Compound  Symmetry  Functional  Result  experiment
Al<sub>4</sub>GeO<sub>8</sub>  C2/m  HSE06 hybrid DFT  computed min. direct gap 6.05 eV; ρ 4.00 g/cm3; energy relative to competing phases 13 meV atom⁻¹  Al4GeO8 (phase not stated): density 3.63 g/cm³
ZnBe<sub>2</sub>S<sub>3</sub>  Cc  HSE06 hybrid DFT  computed min. direct gap 4.36 eV  -
Zr<sub>2</sub>FeNiSb<sub>2</sub>  I-42d  HSE06 hybrid DFT  computed min. direct gap 1.55 eV; computed E<sub>g</sub> (with SOC) 0.91 eV  -
K<sub>7</sub>La<sub>5</sub>H<sub>2</sub>O<sub>10</sub>  C2/m  HSE06 hybrid DFT  computed min. direct gap 3.97 eV; computed E<sub>g</sub> (with SOC) 3.97 eV  -